| Formula | Case | Method | Remark | Result |
|---|---|---|---|---|
| Pca2₁ HfO$_2$ with 6.25% Ba on cation sites, compensated by vacancies on 3.12% of O sites | (001) film with ε$_{xx}$ = ε$_{yy}$ = -2% in the film plane, one Hf$_{30}$Ba$_2$O$_{62}$ SQS supercell, homogeneous reversal via space group Pbcm, O atoms traversing the cation planes | DFT-PBEsol | not checked against measurements | switching barrier 126.0 meV per formula unit; energy of the reversed state relative to the start, with the dopants left in place 0.0 meV per formula unit; spontaneous polarization (half the charge switched along c) 59.7 μC/cm² |
| clean Mo(110) | band of the antisymmetric C-H stretch of CH3 bonded to C (the highest in wavenumber of 3 such; one mode per cell) at the reacting site after the step ZnEt2 → ZnEt* + Et*, slab model with a cell area of 1.1 nm² | DFT-PBEsol | not checked against measurements; the product may have lower forms | infrared intensity (per cell, field normal to the surface) 0.1 km/mol |
| a-In-Zn-O (cation ratio In:Zn = 1:3) | O atom (bonded to 1 In and 3 Zn; 2.86 Å from the defect) at an O vacancy with one H 3.2 Å away (charge -1; as H on metal; the missing O was bonded to 4 Zn; the metals nearest to the vacant site are Zn at 1.5 Å, Zn at 1.6 Å, Zn at 2.0 Å, Zn at 2.7 Å and Zn at 3.2 Å) | HSE06 on r2SCAN geometries | such values missed their lab check; a learned potential made the glass; it may ionize in a larger cell; metals trap two of the electrons, and in HSE06 such forms are almost never as stable as charge +1 | quadrupole coupling C_Q of ¹⁷O 1.56 MHz |
| N dangling bond (back-bonded to two Si) near the SiO$_2$/Si$_3$N$_4$ interface | 4.9 Å into the amorphous Si3N4 from interface 1, total charge +1, reaction: N-H → bare N + H on a nearby anion | DFT-HSE06 | one path at one site in one model; may include a change elsewhere in the stack; the products have a lower arrangement; not checked against measurements | reverse barrier 0.74 eV |
| non-polar orthorhombic HfO$_2$ (space group Pbcn) doped with 6.25 cat.% Y and charge-balanced by oxygen vacancies on 1.56% of oxygen sites | -2% biaxial strain relative to the polar phase's (001) plane, lowest-energy orientation for this phase, one Hf$_{30}$Y$_2$O$_{63}$ SQS cell | HSE06 on r2SCAN+rVV10 geometries | not checked against measurements | computed band gap (counting any defect levels) 5.0 eV |
| wurtzite GaN with In on 16.7% of the cation sites | (0001) film at +3% biaxial strain, one quasi-random Ga40In8N48 cell, uniform polarization reversal through the layered hexagonal structure | DFT (LDA) | not checked against measurements | switching barrier 413.1 meV per formula unit; energy of the reversed state relative to the start, with the dopants left in place 0.0 meV per formula unit; spontaneous polarization (half the charge switched along c) 119.9 μC/cm² |
| arsenic-doped CdTe (F-43m) with a dopant concentration of 4.5×10²⁰ atoms/cm³ (3.12% of the tellurium replaced) | periodic impurities in the neutral charge state, lattice vectors from r2SCAN+rVV10 before doping | DFT-r2SCAN | not checked against measurements | change from spin-orbit coupling in the Fermi level's depth in the band (undoped host with as many holes in rigid bands) 0.107 eV |
| step Al(CH$_3$)* + H* ⟶ CH$_4$* + Al* on the mixed Al/Ru-terminated RuAl(110) slab | - | harmonic transition-state theory on rev-vdW-DF2 | this method missed its lab check on barriers | log10 of the forward rate constant in s⁻¹ (200 °C, per site at unit coverages) -5.3; log10 of the forward rate constant in s⁻¹ (300 °C, per site at unit coverages) -2.1; log10 of the forward rate constant in s⁻¹ (400 °C, per site at unit coverages) 0.1; log10 of the backward rate constant in s⁻¹ (300 °C, per site at unit coverages) 2.2 |